gas-phase dissociative ionization e⁻ + Mo(MeCp)(CO)2(NO) → Mo(CO)2(NO)⁺ + MeCp + 2 e⁻ / B2GP-PLYP-D3(BJ)//ωB97X-D3(BJ) (remark: not checked against measurements) / thermochemical threshold energy at 0 K 12.08 eV
fragmentation of a free SnO molecule into atomic tin and the O⁻ anion upon electron capture / ωB97M-V//ωB97X-D3(BJ) (remark: not checked against measurements; an atom's spin-orbit lowering may be too small) / thermochemical threshold energy at 0 K 3.77 eV
gas-phase dissociative electron attachment e⁻ + HfI(NMe2)2 → Hf(NMe2)2 + I⁻ / PBE0-D3(BJ)//ωB97X-D3(BJ) (remark: not checked against measurements) / thermochemical threshold energy at 0 K 0.92 eV
dissociative attachment reaction e⁻ + Mo(CO)2(PH3)(g) → Mo(CO)(PH3)⁻(g, rearranged) + CO(g) / B2GP-PLYP-D3(BJ)//ωB97X-D3(BJ) (remark: not checked against measurements) / thermochemical threshold energy at 0 K 0.56 eV
gas-phase ion-pair formation e⁻ + Ru(allyl)2(CO) → Ru(allyl)2⁻ + CO⁺ + e⁻ / r²SCAN-D4//ωB97X-D3(BJ) (remark: not checked against measurements) / thermochemical threshold energy at 0 K 14.92 eV
gas-phase dissociative electron attachment e⁻ + SiH2(NEt2) → SiH2 + NEt2⁻ / PBE0-D3(BJ)//ωB97X-D3(BJ) (remark: not checked against measurements) / thermochemical threshold energy at 0 K 2.44 eV
appearance of H⁺ from gaseous GeH(CF3) under electron impact (co-products: Ge(CF3) + 2 e⁻) / r²SCAN-D4//ωB97X-D3(BJ) (remark: not checked against measurements) / thermochemical threshold energy at 0 K 16.46 eV
dissociative ionization of gaseous Ir(CO)(NH3) to Ir(CO)⁺ + NH3 + 2e⁻ by electron impact / r²SCAN-D4//ωB97X-D3(BJ) (remark: not checked against measurements) / thermochemical threshold energy at 0 K 10.53 eV
gas-phase negative ion formation via e⁻ + CHClBr → CHCl + Br⁻ / r²SCAN-D4//ωB97X-D3(BJ) (remark: not checked against measurements; a ground state's spin is unsure) / thermochemical threshold energy at 0 K -0.18 eV
gas-phase dissociative ionization e⁻ + Mo(C4H6)(CO)4 → Mo(CO)4 + 1,3-C4H6⁺ + 2 e⁻, ligand: butadiene / r²SCAN-D4//ωB97X-D3(BJ) (remark: not checked against measurements) / thermochemical threshold energy at 0 K 10.64 eV
gas-phase reaction e + C(OH) → OH⁺ + C + 2e / CCSD(T)//ωB97X-D3(BJ) (remark: not checked against measurements) / thermochemical threshold energy at 0 K 18.36 eV
reaction NbOF(g) + e⁻ → NbF⁻(g) + O(g) / r²SCAN-D4//ωB97X-D3(BJ) (remark: not checked against measurements; a ground state's spin is unsure) / thermochemical threshold energy at 0 K 6.85 eV